DFT results

compound; case; method; remark; additional specific resistance due to the solute [fΩ m²]; Sharvin-corrected specific resistance [fΩ m²]; mean electron reflectance [%]; G/A (Landauer) [×10¹⁵ S/m²]
Mg at the Σ3 (112)[11̄0] CTB in BCC Mo; dopant on Mo site, 8.22 dopant atoms/nm²; PBEsol + Landauer transport; "the same calculation in r2SCAN missed its lab check on pure metals' clean boundaries; the solute hardly binds there; the solute's site lies off the boundary plane; the solute changed the boundary's structure; may not be converged"; 0.39; 1.04; 56.3; 0.5421